Simulation summary

non-crystalline In–Ga–Zn oxide with [In]:[Ga]:[Zn] = 1:1:4, Zn atom (bonded to 4 O; 2.86 Å from the defect) at interstitial H (charge +1; as a hydroxyl; nearest metals Zn at 2.3 Å, Ga at 2.6 Å, Ga at 2.7 Å, In at 2.9 Å and Zn at 2.9 Å) by r2SCAN (remark: not checked against measurements; a learned potential made the glass; without the cell's charged background, about 0.2 eV higher per unit of positive charge; with the core hole its sign may differ) -> initial-state Zn 1s core-level shift (CLS) from the mean Zn binding energy in the defect-free film -0.06 eV, ΔEB(Zn 1s, initial state) with respect to the same site in the defect-free cell 0.09 eV
Ga-Zn-O in the amorphous phase (Ga:Zn at. ratio 1:1), Zn atom (with a share of the trapped electrons; neighbours O at 1.93, 2.00 and 2.12 Å; nearest metal Ga at 2.56 Å; 1.77 Å from the defect) at an O vacancy (charge 0; the missing O was bonded to 1 Ga and 2 Zn; nearest metals Ga at 1.5 Å, Zn at 1.8 Å, Zn at 2.1 Å, Ga at 2.8 Å and Ga at 3.3 Å) by r2SCAN (remark: not checked against measurements; a learned potential made the glass; with the core hole its sign may differ) -> initial-state Zn 1s core-level shift (CLS) from the mean Zn binding energy in the defect-free film 0.72 eV, ΔEB(Zn 1s, initial state) with respect to the same site in the defect-free cell 0.69 eV
In-Zn-O in the amorphous phase (In:Zn at. ratio 1:5), Zn atom (bonded to 4 O; 3.68 Å from the defect) at an O vacancy holding one H (charge -1; as H on metal; the missing O was bonded to 2 In and 2 Zn; nearest metals Zn at 1.8 Å, Zn at 2.0 Å, In at 2.3 Å, In at 2.7 Å and Zn at 3.4 Å) by r2SCAN (remark: not checked against measurements; a learned potential made the glass; it may ionize in a larger cell; metals trap two of the electrons, and in HSE06 such forms are almost never as stable as charge +1; without the cell's charged background, about 0.2 eV higher per unit of positive charge; with the core hole its sign may differ) -> initial-state Zn 1s core-level shift (CLS) from the mean Zn binding energy in the defect-free film 0.34 eV, ΔEB(Zn 1s, initial state) with respect to the same site in the defect-free cell 0.16 eV
non-crystalline In–Ga–Zn oxide with [In]:[Ga]:[Zn] = 2:1:1, Zn atom (neighbours O at 1.94, 2.06 and 2.13 Å; H at 1.61 Å; nearest metal Zn at 2.83 Å; 1.61 Å from the defect) at an O vacancy with one H 2.1 Å away (charge -1; as H on metal; the missing O was bonded to 2 Ga and 1 Zn; the metals nearest to the vacant site are Ga at 1.6 Å, Zn at 1.9 Å, Ga at 1.9 Å, Ga at 2.7 Å and Zn at 3.4 Å) by r2SCAN (remark: not checked against measurements; a learned potential made the glass; it may ionize in a larger cell; metals trap two of the electrons, and in HSE06 such forms are almost never as stable as charge +1; without the cell's charged background, about 0.2 eV higher per unit of positive charge; with the core hole its sign may differ) -> initial-state Zn 1s core-level shift (CLS) from the mean Zn binding energy in the defect-free film 0.94 eV, ΔEB(Zn 1s, initial state) with respect to the same site in the defect-free cell 0.78 eV